r2SCAN+U run on K2Co(SO4)2·6H2O (space group P21/c, #14) finished: H–O nearest-neighbor distance = 0.98 angstrom, S–O nearest-neighbor distance = 1.47 angstrom, Co–O nearest-neighbor distance = 2.03 angstrom, K–O nearest-neighbor distance = 2.72 angstrom
r2SCAN+U run on CrRhTiO6 (space group P42nm, #102) finished: Cr–O nearest-neighbor distance = 1.90 angstrom, Rh–O nearest-neighbor distance = 1.95 angstrom, Ti–O nearest-neighbor distance = 1.95 angstrom
r2SCAN run on TiAgZn2 (space group P4/mmm, #123) finished: Ag–Zn nearest-neighbor distance = 2.77 angstrom, Ti–Zn nearest-neighbor distance = 2.78 angstrom
r2SCAN+rVV10 run on C4H8N16O2 (space group P-1, #2) finished: H–N nearest-neighbor distance = 1.02 angstrom, C–H nearest-neighbor distance = 1.08 angstrom, NN N–N separation = 1.28 angstrom, O–N nearest-neighbor distance = 1.28 angstrom, C–N nearest-neighbor distance = 1.31 angstrom
r2SCAN run on Y2CrAlC (space group P4/mmm, #123) finished: Cr–C nearest-neighbor distance = 1.96 angstrom, Y–C nearest-neighbor distance = 2.49 angstrom, Y–Al nearest-neighbor distance = 3.17 angstrom
r2SCAN run on TiCu4ZnIn2 (space group P4/mmm, #123) finished: Cu–In nearest-neighbor distance = 2.66 angstrom, Cu–Zn nearest-neighbor distance = 2.66 angstrom, Ti–Cu nearest-neighbor distance = 2.72 angstrom
r2SCAN+rVV10 run on C12H8BrFO (space group Cc, #9) finished: C–H nearest-neighbor distance = 1.08 angstrom, C–F nearest-neighbor distance = 1.36 angstrom, NN C–C separation = 1.38 angstrom, C–O nearest-neighbor distance = 1.38 angstrom, C–Br nearest-neighbor distance = 1.90 angstrom
r2SCAN run on ZrNi5P (space group P4/mmm) finished: Ni–P nearest-neighbor distance = 2.25 angstrom, Zr–Ni nearest-neighbor distance = 2.60 angstrom
r2SCAN run on La2Mg3Ag9 (space group C222) finished: NN Ag–Ag separation = 2.78 angstrom, Mg–Ag nearest-neighbor distance = 2.78 angstrom, NN Mg–Mg separation = 2.78 angstrom, La–Ag nearest-neighbor distance = 3.11 angstrom
r2SCAN run on Li2PaS3 (space group C2/m, #12) finished: Li–S nearest-neighbor distance = 2.69 angstrom, Pa–S nearest-neighbor distance = 2.73 angstrom
r2SCAN run on VCoRhIr (space group Pmmm, #47) finished: Co–Ir nearest-neighbor distance = 2.61 angstrom, V–Rh nearest-neighbor distance = 2.61 angstrom
r2SCAN+rVV10 run on OsC3O3I2 (space group C2/m) finished: C–O nearest-neighbor distance = 1.14 angstrom, Os–C nearest-neighbor distance = 1.89 angstrom, Os–I nearest-neighbor distance = 2.77 angstrom
r2SCAN run on NaZnUN3 (space group P21/m) finished: Zn–N nearest-neighbor distance = 1.95 angstrom, U–N nearest-neighbor distance = 2.10 angstrom, Na–N nearest-neighbor distance = 2.44 angstrom
r2SCAN run on Ag2Cu2NpS4 (space group C2/m, #12) finished: Cu–S nearest-neighbor distance = 2.29 angstrom, Ag–S nearest-neighbor distance = 2.68 angstrom, Np–S nearest-neighbor distance = 2.69 angstrom
r2SCAN run on BaCu4TiO(PO4)4 (space group P4/nmm, #129) finished: P–O nearest-neighbor distance = 1.53 angstrom, Ti–O nearest-neighbor distance = 1.70 angstrom, Cu–O nearest-neighbor distance = 1.93 angstrom, Ba–O nearest-neighbor distance = 2.82 angstrom
r2SCAN run on Rb2RhTe3O12 (space group R-3m, #166) finished: Te–O nearest-neighbor distance = 1.89 angstrom, Rh–O nearest-neighbor distance = 1.97 angstrom, Rb–O nearest-neighbor distance = 3.00 angstrom